First-principles data

DFT-r2SCAN predicts that CeNiPdP₂ (No. 129) has a formation energy of -1.09 eV/atom.
DFT-r2SCAN gives Na₂GaRhO₄ (No. 10) a formation energy of -1.71 eV/atom.
DFT-r2SCAN gives Sc₆Zn₅Sn (No. 65) a formation energy of -0.45 eV/atom.
DFT-r2SCAN gives Sr₂Zn₂Ga₃ (No. 12) a formation energy of -0.36 eV/atom.